Calculated properties

HSE06 gives intermetallic Ti2Al [P-62m] a density of electronic states g(E) within roughly 0.2 eV on either side of the Fermi level of 0.368 states/eV per atom. LDA predicts that intermetallic CaZnAg4 [F-43m] (with the lattice vectors of CaMgAg4) has a density of electronic states g(E) within roughly 0.2 eV on either side of the Fermi level of 0.517 states/eV per atom. r²SCAN-L gives intermetallic TaCdAg [P4/nmm] a density of electronic states g(E) within roughly 0.2 eV on either side of the Fermi level of 0.648 states/eV per atom. r²SCAN+rVV10 predicts that intermetallic Ru3Ir [Pmm2] (with the lattice vectors of Ru3Ni) has a density of electronic states g(E) within roughly 0.2 eV on either side of the Fermi level of 0.689 states/eV per atom, a mean Fermi velocity ⟨vF⟩ of 6.644 10⁵ m/s, a free-carrier plasma energy averaged over all directions of 8.820 eV and a direction-averaged resistivity scaling figure of merit (ρ0λ) of 4.809 10⁻¹⁶ Ω m². N12 gives intermetallic BaAl [Imma] a density of electronic states g(E) within roughly 0.2 eV on either side of the Fermi level of 0.653 states/eV per atom and a mean Fermi velocity ⟨vF⟩ of 4.763 10⁵ m/s. HSE06 predicts that CuAuSn [I4/mmm] (+4.5% uniaxial strain along [110]) has a density of electronic states g(E) within roughly 0.2 eV on either side of the Fermi level of 0.253 states/eV per atom and an axial stress under uniaxial loading (tensile positive) of 3.261 GPa. r2SCAN predicts that Sc4PdNi2Cu [R-3m] (-0.5% biaxial strain in the (10-10) plane) has a density of electronic states g(E) within roughly 0.2 eV on either side of the Fermi level of 0.618 states/eV per atom, a total energy per atom referenced to zero strain of 0.451 meV atom⁻¹ and an average in-plane stress (tensile positive) of -0.920 GPa. LDA predicts that intermetallic Cu2In [C2/c] ((010)-plane biaxial strain: +2.4%) has a density of electronic states g(E) within roughly 0.2 eV on either side of the Fermi level of 0.280 states/eV per atom.